Q: What does HSE06 give for N on O's site next to a vacancy of O in β-Ga2O3 (space group C2/m) (charge +2, spin 1/2, on the O site with 4 Ga at a mean 2.01 Å and the O site with 3 Ga at a mean 1.87 Å, about C1 symmetry)?
A: The summed spin population Σρ(Ga) is -0.01 electrons, the summed spin population Σρ(N) is 0.88 electrons and the summed spin population Σρ(O) is 0.13 electrons.